compound & system & functional & remark & binding energy of occupied level 16 counted down from the HOMO, degenerate levels counted once [eV] & binding energy of occupied level 17 counted down from the HOMO, degenerate levels counted once [eV] & binding energy of occupied level 18 counted down from the HOMO, degenerate levels counted once [eV] & binding energy of occupied level 19 counted down from the HOMO, degenerate levels counted once [eV] & binding energy of occupied level 20 counted down from the HOMO, degenerate levels counted once [eV] \\
\hline
gaseous PH2(NiPr2) & name: (diisopropylamino)phosphine & G0W0@ωB97X-D3(BJ)//ωB97X-D3(BJ) & not checked against measurements & 20.5 & 22.4 & 23.7 & 25.0 & 28.1 \\